Compound; Symmetry; Functional; Remark; Energy of mixing from TaC and VC in the Fm-3m structure [meV/atom]
VTa2C3; Immm, #71; rSCAN; doubtful: it includes the strain energy of another functional's geometry; 29.12